Within HSE, the (11-20) facet of CsYSnCl6 (cesium yttrium tin chloride) (P312) (14.3 Å thin film) (remark: doubtful: it includes the strain energy of another functional's geometry) is found to have a surface energy of 0.15 J/m2.
Within r²SCAN, Ge on the As site (Ge_As) in Cs2SrCdAs2 (cesium strontium cadmium arsenide) (P-4m2) (on 1 of 16 sublattice sites) is found to have a substitution energy of 1.91 eV.
The (100) surface of Ta8Sn (I4/mmm) (19.6 Å film) was studied in r²SCAN, where its density of states within about 0.2 eV of the Fermi level equals 0.969 states/eV per atom.
The (010) surface of TiBi2 (Fddd) (5.1 Å film) was studied in DFT-LDA, where its surface energy equals 0.96 J/m2.
The (110) surface of Ta3VW2 (P4/mmm) (4.5 Å film) was studied in r²SCAN, where its surface energy equals 2.88 J/m2.
Within SevenNet-l3i5+D3(BJ) (machine-learned potential), SrGeOSe2 (P212121) is found to have a lowest optical phonon at the zone centre (negative if imaginary) of 24.93 cm⁻¹.
Within TM, the (11-20) facet of Hf3NbC2Si2 (P3m1) (6.4 Å thin film) (remark: doubtful: it includes the strain energy of another functional's geometry) is found to have a surface energy of 2.58 J/m2.
Within HISS, the (100) facet of GaAlNAs (Pmn21) (8.7 Å thin film) is found to have an electron affinity of 3.50 eV.
The neutral Zr vacancy (V_Zr) in Hf2Zr2C3 (hafnium zirconium carbide) (P-1) (28-atom supercell, referenced to the pure elements) was studied in DFT-LDA (remark: doubtful: it includes the strain energy of another functional's geometry), where its formation energy equals 6.23 eV.
Fe substituting for Pd in Pt5Pd2Zn (Pbam) (1 in 8) was studied in DFT-LDA (remark: doubtful: it includes the strain energy of another functional's geometry), where its substitution energy equals -0.39 eV.
Co2Pd2Ni5 intermetallic (C2/m) was studied in EAM (force field) (remark: without LO-TO splitting), where its highest zone-center phonon equals 268 cm-1.
P on the Se site (P_Se) (next to 1 Pt and 2 Sn) in Sn2PtSe6 (tin platinum selenide) (C2/m) (on 1 of 18 sublattice sites) was studied in MS1 (remark: doubtful: it includes the strain energy of another functional's geometry), where its substitution energy equals 1.73 eV.